Simulation summary

With DFT-PBEsol, we obtain for an indium-on-zinc substitution (In_Zn) in Sr2ZnTe2F2 (space group #115) (substituted fraction x = 1/4) a substitution energy of 1.11 eV.
Calculations on an indium-on-aluminum substitution (In_Al) (next to 7 Al and 5 W) in W2MoAl8 (space group #12) (substituted fraction x = 1/24) with SevenNet-0 (machine-learned potential) (remark: doubtful: it relaxed to a cell whose proportions differ from the given one's by over 8%) yield a substitution energy of 1.10 eV.
Calculations on an indium-on-magnesium substitution (In_Mg) (next to 6 Mg and 8 Y) in Mg3Y4Ga (space group #123) (substituted fraction x = 1/12) with hybrid DFT (HSE06) yield a substitution energy of -1.26 eV.
Calculations on an indium-on-tin substitution (In_Sn) in HfSnTe4 (space group #156) (substituted fraction x = 1/4) with r2SCAN+D3(BJ) yield a substitution energy of -0.19 eV.
Calculations on a selenium-on-germanium substitution (Se_Ge) in scheelite zirconium germanate (substituted fraction x = 1/4) with DFT (r2SCAN) yield a substitution energy of 5.01 eV.
With DFT (r2SCAN), we obtain for O substituting for N (next to 6 Mo) in Ti2Mo6CN3 (space group C2) (1 in 9) a substitution energy of -0.95 eV.
Calculations on an iron-on-iridium substitution (Fe_Ir) (site 1 of 3) in La2Ir4RhGe3 (space group #21) (substituted fraction x = 1/12) with DFT-PBEsol (remark: doubtful: it relaxed to a cell whose proportions differ from the given one's by over 8%) yield a substitution energy of 1.01 eV.
Calculations on Bi substituting for Si (3-fold site) in Ba2Si (space group P31m) (1 in 9) with hybrid DFT (HSE06) yield a substitution energy of -1.66 eV.
With DFT (LDA), we obtain for a rhenium-on-silicon substitution (Re_Si) in C40 chromium disilicide (space group #180) (substituted fraction x = 1/18) (remark: doubtful: it includes the strain energy of another functional's geometry) a substitution energy of 3.12 eV.
With DFT (r2SCAN), we obtain for a palladium-on-gold substitution (Pd_Au) (next to 2 Au and 8 Cu) in Au5Cu4Al (space group #123) (substituted fraction x = 1/20) a substitution energy of -0.24 eV.
With GAM, we obtain for a sulfur-on-phosphorus substitution (S_P) (3-fold site) in Y2Ni12P7 (space group #174) (substituted fraction x = 1/14) (remark: doubtful: it includes the strain energy of another functional's geometry) a substitution energy of 1.39 eV.
With DFT (r2SCAN), we obtain for Si substituting for Ag in chalcopyrite AgInSe2 (space group I-42d) (1 in 10) (remark: doubtful) a substitution energy of 2.68 eV.
Calculations on Fe substituting for Ir in CaIrO3 (space group Cmcm) (1 in 6) with DFT-PBEsol yield a substitution energy of -1.15 eV.
Calculations on Ga substituting for Zn (next to 4 Al, 4 Ta and 4 Zn) in Ta2Zn3Al3 (space group Pmmm) (1 in 12) with DFT-PBEsol yield a substitution energy of 0.14 eV.
Calculations on V substituting for Hf in La2Hf3O9 (space group I23) (1 in 6) with hybrid DFT (HSE06) (remark: doubtful: it includes the strain energy of another functional's geometry) yield a substitution energy of 2.79 eV.
Calculations on a cadmium-on-gallium substitution (Cd_Ga) (site 1 of 4) in Ga6P2As3Sb (space group #25) (substituted fraction x = 1/12) with AM05 (remark: doubtful: it includes the strain energy of another functional's geometry) yield a substitution energy of 0.98 eV.